1. Co2Ga2O8Ti (No. 12): r²SCAN+U formation energy -2.02 eV/atom
2. magnesium ditelluride (No. 61): r²SCAN+rVV10 formation energy -0.69 eV/atom
3. CoH8Ni3 (No. 221): PBEsol formation energy -0.05 eV/atom
4. Fe6Si2B (P-62m): r²SCAN formation energy -0.27 eV/atom